First-principles data

Cu2 Ga3 Sc6 Sn1 (space group I4mm); MACE-MPA-0 (machine-learned potential); bulk modulus: 75 GPa
TaNbB4 (space group Pmmm); RPA@r²SCAN; energy relative to the P6/mmm order: -5.553 meV/atom
In3 La1 Mg1 Pt1 (space group Pmma), (001) biaxial strain, ε = -1.5%; r²SCAN; density of states within about 0.4 eV of the Fermi level: 0.323 states/eV per atom; energy relative to the unstrained cell: 5.308 meV/atom; mean in-plane stress, positive in tension: -2.511 GPa
HT-TiPtGe (space group Pnma); GGA-PBEsol; volume: 15.3 Å³/atom
Ir1 Ni3 Si4 Zr2 (space group P-4m2), (001) biaxial strain, ε = +1%; PET-OMat-S (machine-learned potential); volume: 14.3 Å³/atom
Cl2 Ni1 O1 Pt1 (space group C2/c); r²SCAN; density: 6.133 g/cm³; mean distance to the nearest neighbour: 2.038 Å; lattice constant a: 8.645 Å; lattice constant b: 9.024 Å; lattice constant c: 6.215 Å; β of the conventional cell: 130.5 °
Ag1 Cl4 Ga1 (space group P-1); rev-vdW-DF2; density: 3.316 g/cm³; mean distance to the nearest neighbour: 2.266 Å; lattice constant a: 6.486 Å; lattice constant b: 6.723 Å; lattice constant c: 7.431 Å; mean distance from the Ag site to its 2 nearest neighbours: 2.585 Å
CeCo3B2 (space group P6/mmm), +3% biaxial strain in the (0001) plane; GGA-PBEsol; density of states within about 0.2 eV of the Fermi level: 0.728 states/eV per atom; energy relative to the unstrained cell: 17.69 meV/atom; mean in-plane stress, positive in tension: 7.742 GPa
Rb4KI5 (space group Immm); GGA-PBEsol; mean electron mass: 0.32 m_e
C14H16N2Se6 (space group P-1), at 4 gigapascals; r²SCAN+D3(BJ); volume: 10.0 Å³/atom
Al5 Co1 Ni4 (space group P3m1), at 2 gigapascals; LDA; density of states within about 0.2 eV of the Fermi level: 0.710 states/eV per atom; spin polarisation near the Fermi level: -20.99 %; largest spin moment on one atom: 0.884 μB
InSe (space group C2/m), -0.5% biaxial strain in the (100) plane; HSE06+D3 (remark: doubtful); hole mass (harmonic mean over directions): 0.406 m_e; vs lab value: unstrained InSe (γ, R3m): hole mass 0.73 m_e (in the basal plane, photoluminescence)
C2 Hf3 (space group P4/mbm), same cell size and shape as Hf3B2; r²SCAN; mean distance to the nearest neighbour: 2.375 Å; mean distance from the C site to its first shell of neighbours: 2.365 Å
Co1 Fe1 Pd2 (space group Imm2); r²SCAN (remark: doubtful: it relaxed to a cell whose proportions differ from the given one's by over 8%); volume: 13.6 Å³/atom
Ge2 Hf1 O8 Ti1 (space group Imm2), (001) biaxial strain, ε = +0.75%; GGA-PBEsol; energy relative to the unstrained cell: 1.120 meV/atom; mean in-plane stress, positive in tension: 2.597 GPa
Mg1 Mo1 N2 (space group P63/mmc), -0.5% [11-20] uniaxial strain; TASK; hole mass (harmonic mean over directions): 0.399 m_e
Mn5 Ta1 (space group P-62m); SevenNet-0 (machine-learned potential); lowest optical phonon at the zone centre (negative if imaginary): 100.2 cm⁻¹
Fe5 Mn1 Pt4 (space group P4/mmm); GGA-PBEsol; density of states within about 0.2 eV of the Fermi level: 0.767 states/eV per atom; spin polarisation near the Fermi level: 5.35 %; shear modulus (Hill average): 100.3 GPa; Young's modulus (Hill average): 258.5 GPa; elastic constant C11: 411.9 GPa; elastic constant C12: 81.61 GPa
Mn3 Rh4 V1 (space group Im-3m); HISS; calculated band gap: 0.00 eV
Si7Ge2Sn5 (space group R3m); SOGGA11; calculated band gap: 0.00 eV
Np (space group P4/nmm); CHGNet 0.3.0 (machine-learned potential); elastic Debye temperature: 148.9 K; vs lab value: Np (α, Pnma): Debye temperature 188 K
Li8 Ni1 (space group I4/mmm); BEEF-vdW; volume: 16.7 Å³/atom
Co3 Ir2 Si5 (space group P4/mmm); PET-OMat-S (machine-learned potential); energy of formation: -0.38 eV/atom
Mn1 Ni1 Pt3 Ru1 (space group P4mm), at 2 gigapascals; GGA-PBEsol; density of states within about 0.2 eV of the Fermi level: 1.263 states/eV per atom; spin polarisation near the Fermi level: 0.61 %; largest spin moment on one atom: 3.303 μB
Al1 Mn1 Pb1 (space group P4/nmm), same cell size and shape as MnAlGe; TASK; net moment: 0.78 μB/atom
Al3 Ga1 N3 P1 (space group P1); GGA-PBEsol; energy relative to the Pm order: -15.26 meV/atom
PbHfS3 (space group R3c); LDA; hole mass (harmonic mean over directions): 0.587 m_e
W3Pd2 (space group I4/mmm); PET-OMAD-S (machine-learned potential); lowest optical phonon at the zone centre (negative if imaginary): 49.33 cm⁻¹
Ga1 In1 La6 Mn2 S14 (space group P3), ↑↓↑↓ spin stacking of (0001) planes; r²SCAN+rVV10; calculated band gap: 2.06 eV
As1 Au1 Sr1 (space group P-6m2); TM; volume: 24.4 Å³/atom
W2Ga3 (space group P-1); AM05; density of states within about 0.2 eV of the Fermi level: 0.488 states/eV per atom
Ag1 Al3 Co1 Hf3 Pd1 (space group P-6); PET-OMat-S (machine-learned potential); energy of formation: -0.50 eV/atom